Compound, Symmetry, System, Functional, Remark, Result, experiment
cubic SrTaO₃, -, "neutral Sr-on-Ta antisite defect (Sr_Ta), relative to the pure elements, supercell of 40 atoms", r2SCAN, -, formation enthalpy 1.5 eV, -
VSiC₂, P3m1, "Ga dopant on a Si site (Ga_Si), 1 of 9 replaced", LDA, -, density of states within about 0.4 eV of the Fermi energy 0.537 states/eV per atom; spin polarisation in the vicinity of the Fermi level 16.07 %; maximum atom-resolved spin moment 0.577 μ_B, -
CNH6F, R3m, -, HSEsol, -, theoretical direct band gap 8.409 eV, -
CrGaS₂Br₂, Pmm2, -, LDA, doubtful: the gap is so narrow that the bands may be inverted, electron effective mass m* 0.25 m0, -
calcium chloride (CaCl₂), R3̄m, "free-standing 2D crystal, thickness of 5 layers", LDA, -, electron affinity 3.0 eV, -
Zr₃Ta₂C₅, C2/m, "W dopant on a Zr site (W_Zr) (site 2 of 2), 1 of 9 replaced", r2SCAN, doubtful, substitution energy E_sub 2.8 eV, -
KTiZr₂O₆, Amm2, -, PBEsol, -, V/N 19 Å^3/atom, -
ordered In₀.₅GaAl₀.₅O₃, R3, -, HSE06@PBE, -, theoretical maximum bandgap in the neighbourhood of the Fermi energy 4.003 eV; theoretical highest occupied to lowest unoccupied eigenvalue gap 4.003 eV, -
FeTaSe₄, Cm, -, r2SCAN+rVV10, -, formation energy per atom -0.5 eV per atom, -
SrFe₂O₃, Cmmm, "(100)-oriented surface, 7.7-Å-thick slab", PBEsol, -, average nearest-neighbor distance 1.988 angstrom; slab thickness between the outermost nuclei 5.866 angstrom; smallest interatomic separation 1.859 angstrom, -
CaF2, -, "(010) film, about 8 Å thick, with Cl for the outermost F", LDA, -, electron affinity 3.9 eV, -
Ta2O5, Cmmm, "(100) surface, 9.7 Å film", PBEsol, -, electron affinity 4.0 eV, Ta2O5 (phase not stated): electron affinity = 3.3 eV
ordered Sc₀.₆₂₅Al₀.₃₇₅N, Cmm2, -, r2SCAN, doubtful: it includes the strain energy of another functional's geometry, formation energy per atom -1.8 eV per atom, -
boron nitride (BN), P6̄m2, "free-standing 2D crystal, thickness of 4 layers", r2SCAN+rVV10, doubtful, electron affinity 1.2 eV, "BN (cubic, F-43m): electron affinity = -0.3 eV"
rhombohedral graphite (carbon), -, "free-standing 2D crystal, thickness of 2 layers", LDA, doubtful: the reference from which the result counts may be unsound, energy of cleavage 0.1 J/m², -
Ca₂Pd₂In, C2/c, -, r2SCAN, -, formation energy per atom -0.8 eV per atom, -
LaFe₂Ir₂As₁₂, C2/m, -, PET-OMat-S (machine-learned potential), -, bulk modulus 120 GPa, -
Ni₃Ga₂Sb₂, C2/m, "(001)-oriented surface, 10.3-Å-thick slab", PBE, -, density of states within about 0.2 eV of the Fermi energy 0.430 states/eV per atom, -
In, I4/mmm, "Mg substituting for In, 1 in 27", r2SCAN, -, average distance from the dopant site to its 12 nearest neighbors 3.299 angstrom; change in cell volume per atom -0.818 %, -
zinc-blende gallium(III) phosphide, -, "Si dopant on a P site (Si_P), 1 of 16 replaced", LDA, -, substitution energy E_sub 1.7 eV, -
Cd2SSe, P4/mmm, "(110) surface, 13.8 Å film", r2SCAN+rVV10, doubtful: it includes the strain energy of another functional's geometry, surface formation energy 0.5 J/m², -
CaCo₂P₂, I4/mmm, "(100)-oriented surface, 7.6-Å-thick slab", PBEsol, -, workfunction 4.2 eV, -
SrSi2, Pnma, "neutral Sr vacancy (9-fold site), 24-atom cell, Si-rich", r2SCAN, doubtful: it includes the strain energy of another functional's geometry, formation enthalpy 3.3 eV, -
Ga2O3, -, "(100) film, about 12 Å thick", HSE06@PBE, -, theoretical direct band gap 3.969 eV, -
eta-TiNi₃, P6₃/mmc, "(0001)-oriented surface, 18.7-Å-thick slab", r2SCAN+rVV10, doubtful, density of states within about 0.2 eV of the Fermi energy 0.292 states/eV per atom, -
CdZrSb₂, P3m1, -, PBEsol, -, theoretical highest occupied to lowest unoccupied eigenvalue gap 0.000 eV, -
AsSbSe₂Te, R3m, "free-standing 2D crystal, 1 layer thick", PET-OMat-S+D3(BJ) (machine-learned potential), -, formation energy per atom 0.0 eV per atom, -
CsCl-type CaHg, -, -, PBEsol, -, crystallographic density Dx 7.742 g/cm3; average nearest-neighbor distance 3.225 angstrom; average distance between Ca and its 8 nearest neighbours 3.225 angstrom, -
aluminum oxide (Al₂O₃), R3m, "neutral missing Al atom (v_Al) (6-fold site), Al-rich environment, 35 atoms per supercell", PBE, -, formation enthalpy 10.9 eV, -
HgZnSe2, P3m1, -, PBEsol, doubtful, "second-order elastic constant C44 16.63 GPa; ν (Hill average) 0.354; aggregate compressional wave velocity VP 3.404 km s⁻¹; speed of sound (shear waves, polycrystal) 1.618 km s⁻¹; Debye temperature from elastic constants 184.1 K", -
ordered Sc₀.₈In₀.₂N, I4/mmm, -, PBEsol, -, lowest zone-center optical phonon frequency (negative if imaginary) 88.48 cm-1, -
In2Al3P4As, R3m, -, LDA, doubtful: it includes the strain energy of another functional's geometry, formation energy per atom -0.4 eV per atom, -